{"compound": "LiCoPtAl4", "space_group": "P4/mmm", "method": "DFT (PBE)", "volumetric mass density [g/cm3]": 5.94, "atomization energy per atom [eV/atom]": 4.27, "electronic density of states at the Fermi level N(EF) [per eV per atom]": 0.48}
{"compound": "Mg3Pt4Zn", "space_group": "P4/mmm", "method": "DFT (r2SCAN)", "spin polarization of the current (negative for minority spin) [%]": 0.0}